Calculated properties

Compound	Symmetry	Method	Splitting between the top two valence bands at the VBM [eV]
monoclinic Ga2Ge2O7	C2/m, No. 12	a calculation of effective masses (r²SCAN on HSE06's structure, without spin-orbit coupling)	0.18